r2SCAN+rVV10 predicts that a free-standing (100) film of 6 cation layers cut from non-polar orthorhombic (Pbcn) ZrO2 (indexed on a 5.0 × 5.6 × 5.2 Å cell, at +3% biaxial strain, bare) (remark: not checked against measurements; the Pbcn crystal isn't quite a minimum) has a surface energy per unit area (mean of both faces, relative to the equally strained crystal) of 1.99 J m⁻², an energy above the unstrained bulk P21/c phase of 799.3 meV per cation and an abs. face-to-face vacuum-level offset of 0.00 eV.
one-shot HSE06 on r2SCAN+rVV10 orbitals and geometries predicts that an unsupported 12-cation-layer Hf0.5Zr0.5O2 (-101) slab cleaved from the monoclinic P21/c phase (alternating Hf and Zr planes, bare surfaces) (remark: not checked against measurements) has a surface energy per unit area (mean of both faces) of 1.40 J m⁻² and an E_rel (reference: bulk monoclinic P21/c) of 255.3 meV per cation.
PBEsol on r2SCAN+rVV10 geometries gives a free-standing (111) film of 5 cation layers cut from monoclinic (P21/c) HfO2 (at -3% biaxial strain, bare) (remark: not checked against measurements) a surface energy per unit area (mean of both faces, relative to the equally strained crystal) of 1.31 J m⁻², an energy above the unstrained bulk P21/c phase of 448.0 meV per cation, a relative energy of the identically strained bulk counterpart (unstrained monoclinic P21/c bulk taken as zero) of 74.8 meV per cation and an abs. face-to-face vacuum-level offset of 0.00 eV.
r2SCAN+rVV10 on rescaled PBEsol geometries gives cobalt disilicide(375) surface (unreconstructed fluorite lattice, miscut from (111), terraces capped by a whole Si-Co-Si triple layer, second most favourable edge in PBEsol with chemical potentials halfway between their limits, 5-coordinate Si as the most undercoordinated atom, bulk stoichiometry preserved) (remark: not checked against measurements) a surface energy per unit area of 2.32 J m⁻².
optB88-vdW//rev-vdW-DF2 predicts that the (201) surface of HfSi (Pnma) (outer planes as cut: HfSi/Si/Si/HfSi at depths of 0.0/0.6/0.9/1.6 Å, axes: 6.9 × 3.8 × 5.2 Å) (remark: not checked against measurements) has a surface energy per unit area (at mid-range chemical potentials) of 2.54 J m⁻².
r2SCAN on r2SCAN+rVV10 geometries gives a substrate-free film of 4 cation layers cut parallel to (0001) from a wurtzite-type GaN crystal (P63mc) (2×2 cell, with 1 × (N³⁻ added on the positive face and N³⁻ taken off on the negative face) per 35 Å² cell) (remark: not checked against measurements; unsure, as the film's gap is nearly or fully closed in r2SCAN+rVV10) a surface energy per unit area (mean of both faces) of 2.79 J m⁻², an energy relative to bulk wurtzite (P63mc) of 764.5 meV per cation and a vacuum level of the positively polarized surface relative to the negatively polarized surface of -0.76 eV.
PBEsol on r2SCAN+rVV10 geometries gives a freestanding (01-12)-oriented α-Al2O3 (corundum structure, R-3c) film 8 cation layers thick (Miller indices referred to a 4.8 × 4.8 × 13.0 Å cell, under -2% biaxial strain, clean surfaces) (remark: not checked against measurements) a surface energy per unit area (mean of both faces, relative to the equally strained crystal) of 1.88 J m⁻², an energy relative to the bulk α (corundum, R-3c) phase without strain of 381.1 meV per cation, an energy of the equally strained crystal that it was cut from relative to the bulk α (corundum, R-3c) phase without strain of 38.3 meV per cation and an abs. face-to-face vacuum-level offset of 0.00 eV.
one-shot HSE06 on r2SCAN+rVV10 orbitals and geometries predicts that the 6-cation-layer rutile (P42/mnm) GeO2(101) slab in vacuum (2×1 in-plane cell, uptake of 1 NH3 per face per 46 Å²) (remark: not checked against measurements) has a surface energy per unit area (mean of both faces, relative to the crystal and free NH3 at 0 K) of 1.12 J m⁻², a 0 K formation energy E_f relative to bulk rutile (P42/mnm) and NH3(g) of 270.4 meV per cation and an adsorption energy per NH3 relative to the bare film (negative if favorable) of -1.388 eV.
r2SCAN on r2SCAN+rVV10 geometries predicts that the 13-cation-layer unsupported (110) slab of anatase TiO2 (space group I41/amd) (before adsorption) (remark: not checked against measurements) has a surface energy per unit area (mean of both faces) of 1.34 J m⁻² and an abs. face-to-face vacuum-level offset of 0.01 eV.
PBEsol predicts that the (5 -1 1) surface plane of ruthenium aluminide (#221) (unreconstructed, vicinal to Al-ended (100), third lowest-energy edge termination in PBEsol at midway chemical potentials, whose least coordinated atom is Al with 7 neighbours, with 1 fewer Al atom per period than the crystal and its terraces would have) (remark: not checked against measurements) has a surface energy per unit area (chemical potentials midway between the pure elements' limits) of 2.13 J m⁻².
PBEsol on r2SCAN+rVV10 geometries predicts that a free-standing (11-20) film of 10 cation layers cut from wurtzite (P63mc) ZnO (with 3 HF taken up on each face per 29 Å² cell) (remark: not checked against measurements) has a surface energy per unit area (mean of both faces, relative to the crystal and free HF at 0 K) of -1.08 J m⁻², an energy above the bulk hexagonal wurtzite phase (P63mc) plus free HF at 0 K of -195.9 meV per cation and an adsorption energy per HF relative to the bare film (negative if favorable) of -1.287 eV.
LDA on r2SCAN+rVV10 geometries predicts that a freestanding (100)-oriented film of rocksalt MgO (Fm-3m, 8 cation layers thick) (before adsorption) (remark: not checked against measurements) has a surface energy per unit area (mean of both faces) of 1.19 J m⁻², an energy relative to the bulk rock salt (Fm-3m) phase of 163.2 meV per cation and an abs. face-to-face vacuum-level offset of 0.00 eV.
r2SCAN on r2SCAN+rVV10 geometries gives an unsupported (-201) thin film of β-phase (C2/m) Ga2O3 with a thickness of 6 cation layers (indexed on a 12.2 × 3.0 × 5.8 Å cell, 2×1 cell, with 1 × (O replaced by 2 F) on each face per 45 Å² cell) (remark: not checked against measurements) a surface energy per unit area (mean of both faces, relative to the crystal and free HF and H2O at 0 K) of 0.40 J m⁻², an energy relative to the bulk β (C2/m) phase and free HF and H2O at 0 K of 93.9 meV per cation, a reaction energy relative to the bare film per O replaced by 2 F, consuming HF and releasing H2O (negative if favorable) of -1.896 eV and an abs. face-to-face vacuum-level offset of 0.00 eV.
RPBE//rev-vdW-DF2 gives titanium disilicide(113) surface (#70) (outer planes as cut: Si/Si/Ti/Ti at depths of 0.0/0.6/0.8/1.4 Å, axes: 4.8 × 8.3 × 8.5 Å) (remark: not checked against measurements) a surface energy per unit area of 1.84 J m⁻².
optB88-vdW//rev-vdW-DF2 gives rhodium silicide(101) surface (#62) (outer planes as cut: Rh2/Rh2/Si/Si at depths of 0.0/1.7/1.9/2.4 Å, axes: 5.6 × 3.1 × 6.4 Å) (remark: not checked against measurements) a surface energy per unit area (at mid-range chemical potentials) of 3.81 J m⁻².
RPBE//rev-vdW-DF2 gives cobalt monosilicide(110) surface (#198) (outer planes as cut: Co/Co/CoSi/Si at depths of 0.0/0.2/0.9/1.5 Å) (remark: not checked against measurements) a surface energy per unit area (at mid-range chemical potentials) of 2.76 J m⁻².
optB88-vdW//rev-vdW-DF2 predicts that zirconium disilicide(011) surface (#63) (outer planes as cut: Zr/Si/Si/Zr at depths of 0.0/0.2/0.6/0.8 Å, axes: 3.7 × 14.8 × 3.7 Å) (remark: not checked against measurements) has a surface energy per unit area (at mid-range chemical potentials) of 1.84 J m⁻².
r2SCAN+rVV10//rev-vdW-DF2 predicts that WAl5(10-12) surface (#182) (outer planes as cut: Al2/Al2/AlW/Al2 at depths of 0.0/0.5/1.0/1.5 Å) (remark: not checked against measurements) has a surface energy per unit area (at mid-range chemical potentials) of 1.96 J m⁻².